We ran PBEsol on In2CdSeTe3 (P1) (remark: doubtful) and found that its ⟨ε∞⟩ is 9.997 and its static refractive index n(0) averaged over directions is 3.162. We ran PBEsol on AcHgO6I (P312) (+3% biaxial strain in the (0001) plane, other dimensions held) (remark: doubtful) and found that its ⟨ε∞⟩ is 4.358 and its static refractive index n(0) averaged over directions is 2.087. When BiSeO (I4/mmm) is calculated with EV93 (remark: doubtful), the ⟨ε∞⟩ is 10.72 and the static refractive index n(0) averaged over directions is 3.275. We ran r²SCAN on InScFr2I6 (Fm-3m) (keeping the Fr2YInI6 lattice) and found that its ⟨ε∞⟩ is 4.063, its static refractive index n(0) averaged over directions is 2.016 and its optical birefringence (extraordinary minus ordinary) is 0.000. When AgSr2LiO4 (P4/mmm) is calculated with PBEsol (remark: doubtful), the ⟨ε∞⟩ is 4.826, the isotropic average of the lattice thermal conductivity tensor at room temperature is 5.216 W m-1 K-1, the κph(300 K) perpendicular to the c axis is 5.008 W m-1 K-1, the κL along the c axis at room temperature is 5.633 W m-1 K-1, the average κL at room temperature (isotopically pure) is 5.266 W m-1 K-1 and the static refractive index n(0) averaged over directions is 2.197. We ran PBEsol on TiCdCu2S4 (I-42m) (remark: doubtful) and found that its ⟨ε∞⟩ is 11.16 and its static refractive index n(0) averaged over directions is 3.341. When PtTl2Br5F (I4mm) is calculated with PBEsol (remark: doubtful), the ⟨ε∞⟩ is 5.335 and the static refractive index n(0) averaged over directions is 2.310. When Hg2SiSeS3 (P1) is calculated with r²SCAN, the ⟨ε∞⟩ is 7.140 and the static refractive index n(0) averaged over directions is 2.672. We ran PBEsol on CdZn2BeSeTe3 (Pm) (at 2 GPa) (remark: doubtful) and found that its ⟨ε∞⟩ is 8.337 and its static refractive index n(0) averaged over directions is 2.887. When Zn4SiGe3N8 (P1) is calculated with PBEsol, the ⟨ε∞⟩ is 5.789 and the static refractive index n(0) averaged over directions is 2.406. When AlInMgS4 (I-4) is calculated with PBEsol, the ⟨ε∞⟩ is 5.051, the static refractive index n(0) averaged over directions is 2.247 and the optical birefringence (extraordinary minus ordinary) is 0.030. We ran PBEsol on Al5As4Sb (I-4m2) (remark: doubtful) and found that its ⟨ε∞⟩ is 10.13 and its static refractive index n(0) averaged over directions is 3.183. We ran PBEsol on Ba3SiS4O (R3m) and found that its ⟨ε∞⟩ is 4.716, its static refractive index n(0) averaged over directions is 2.172 and its optical birefringence (extraordinary minus ordinary) is -0.163. When PtPd3Ti2Zr2Si4 (Fmm2) is calculated with PBEsol (remark: doubtful), the ⟨ε∞⟩ is 19.11 and the static refractive index n(0) averaged over directions is 4.371. We ran r²SCAN+D4 on Cu2SrSiS3Se (P1) (under biaxial strain of +1.6% in the (001) plane) and found that its ⟨ε∞⟩ is 5.944 and its static refractive index n(0) averaged over directions is 2.438. When Cs4RbAgO2Te (P4/mmm) is calculated with r²SCAN+D4, the ⟨ε∞⟩ is 3.419 and the static refractive index n(0) averaged over directions is 1.849. When GaSrCsCl6 (P312) is calculated with PBEsol, the ⟨ε∞⟩ is 2.587, the static refractive index n(0) averaged over directions is 1.609 and the optical birefringence (extraordinary minus ordinary) is -0.070. We ran r²SCAN on RbHSe (P-1) and found that its ⟨ε∞⟩ is 2.858 and its static refractive index n(0) averaged over directions is 1.691. When BeNaAgSiSe4 (I-4) is calculated with r²SCAN+D3(BJ), the ⟨ε∞⟩ is 5.894, the static refractive index n(0) averaged over directions is 2.428 and the optical birefringence (extraordinary minus ordinary) is -0.126. When Ga2AlPAs2 (I-4m2) (uniaxial strain ε = +1% along [100]) is calculated with PBEsol (remark: doubtful), the ⟨ε∞⟩ is 11.26 and the static refractive index n(0) averaged over directions is 3.355. We ran r²SCAN on Ca4NPTe (Cmcm) and found that its ⟨ε∞⟩ is 6.809 and its static refractive index n(0) averaged over directions is 2.609. We ran PBEsol on MgZn4Te2Se3 (P1) and found that its ⟨ε∞⟩ is 7.486 and its static refractive index n(0) averaged over directions is 2.736. We ran r²SCAN+D3(BJ)-ATM on SnCuY3S7 (P63) and found that its ⟨ε∞⟩ is 7.068 and its static refractive index n(0) averaged over directions is 2.659. We ran PBEsol on Al3GaInN5 (R3m) (remark: doubtful) and found that its ⟨ε∞⟩ is 5.600 and its static refractive index n(0) averaged over directions is 2.366. When HfCuLiBr6 (R3) is calculated with r²SCAN, the ⟨ε∞⟩ is 3.832, the static refractive index n(0) averaged over directions is 1.958 and the optical birefringence (extraordinary minus ordinary) is -0.221. We ran r²SCAN on RhZnScO4 (Imma) (under biaxial strain of +1.5% in the (100) plane) (remark: doubtful) and found that its ⟨ε∞⟩ is 5.422 and its static refractive index n(0) averaged over directions is 2.329. We ran PBEsol on AuAgSr2O4 (C2/m) (remark: doubtful) and found that its ⟨ε∞⟩ is 9.484 and its static refractive index n(0) averaged over directions is 3.080. We ran AK13 on cubic MgRbCl3 (under biaxial strain of +0.5% in the (110) plane) and found that its ⟨ε∞⟩ is 2.374 and its static refractive index n(0) averaged over directions is 1.541. We ran LDA on PbSrF6 (P312) and found that its ⟨ε∞⟩ is 2.210, its static refractive index n(0) averaged over directions is 1.486 and its optical birefringence (extraordinary minus ordinary) is 0.034. When Nb2KCsO6 (R3m) is calculated with r²SCAN+D3(BJ)-ATM, the ⟨ε∞⟩ is 4.659, the static refractive index n(0) averaged over directions is 2.159 and the optical birefringence (extraordinary minus ordinary) is -0.150. When BaGaAlS4 (P4/nbm) is calculated with r²SCAN+D4, the ⟨ε∞⟩ is 4.372, the static refractive index n(0) averaged over directions is 2.091 and the optical birefringence (extraordinary minus ordinary) is 0.131. When KCsSb2STe2Se (P1) is calculated with AK13, the ⟨ε∞⟩ is 4.722 and the static refractive index n(0) averaged over directions is 2.173.